Calculated properties

r2SCAN+rVV10 gives triclinic B2O2S (P1) a magnetization M of 0.0 μB/atom.
r2SCANh predicts that Lu2CuFeO5 (R3m) has a magnetization M of 0.0 μB/atom.
r2SCAN+U predicts that rhombohedral ZnNi4O8 (R-3m) has a magnetization M of 0.0 μB/atom.
r2SCAN+U gives orthorhombic CuGaCrO4 (Imma) a magnetization M of 0.0 μB/atom.
DFT (r2SCAN) gives monoclinic Ga2HfO5 (P2/m) a magnetization M of 0.0 μB/atom.
r2SCAN+rVV10 predicts that monoclinic antimony arsenide (SbAs) (C2/m) has a magnetization M of 0.0 μB/atom.
DFT (r2SCAN) predicts that orthorhombic LaAgRuO4 (Pmc2_1) (remark: the magnetic order is undecided) has a magnetization M of 0.3 μB/atom.
r2SCAN+rVV10 predicts that tetragonal SnSe3 (I4/mmm) has a magnetization M of 0.0 μB/atom.